{"formula": "free-standing wurtzite (P6_3mc) GaN(10-10) slab with 6 cation layers", "case": "pristine surface", "xc": "r2SCAN+rVV10", "remark": "not checked against measurements", "mean bond length of N bound to 3 cations (at the surface) [Å]": 1.86, "mean Bader charge of N bound to 3 cations (at the surface) [e]": -1.54, "mean bond length of N bound to 4 cations (at the surface) [Å]": 1.94, "mean Bader charge of N bound to 4 cations (at the surface) [e]": -1.59}
{"formula": "free-standing wurtzite (P6_3mc) AlN(0001) slab with 4 cation layers", "case": "2×2 cell, with 1 × (N³⁻ added on the positive face and N³⁻ taken off on the negative face) per 33 Å² cell", "xc": "r2SCAN+rVV10", "remark": "not checked against measurements", "mean bond length of N bound to 3 cations (at the polarization's negative face) [Å]": 1.79, "mean Bader charge of N bound to 3 cations (at the polarization's negative face) [e]": -2.31}